Simulation summary

At the PBEsol level, cubic TiPtPb (No. 216) shows a volume of 20.4 Å³ per atom. According to PET-OMAD-S (machine-learned potential), TaNb2WC4 (R3m) has a volume of 10.8 Å³ per atom. According to r2SCAN+D3(BJ), monoclinic C3H9ClSn (No. 11) has a volume of 11.6 Å³ per atom. At the rSCAN level, tetragonal Ni2TaAl (No. 123) shows a volume of 12.8 Å³ per atom.